DFT results

When a surface Zn atom (bonded to 3 O, and to O of the adsorbate; 1.2 Å below the adsorbate-free surface's top heavy atom; one of 2 alike) beside reacted acetic acid (split into C2H3O2 (on Zn) and H (on F)) on fluorinated wurtzite ZnO(0001), with 5.6 bridging F per nm² (at a coverage of 0.92/nm²) is calculated with HSE06 ΔSCF on r2SCAN+rVV10 geometries (remark: its lab check passed, but had no case like this; the slab has an unscreened polarization field; the slab's own field lowers the top's lines by roughly 0.2 eV against the substrate's; other products may be lower), the Zn 2p3/2 binding energy shift relative to the substrate peak is 0.11 eV.